Calculations on a (110) film of YZrZn2 (about 7 Å thick (on the ordered crystal's own axes)) with vdW-DF3-opt1 yield a mean density of states in a window of roughly ±0.2 eV centred on EF of 1.164 states/eV per atom.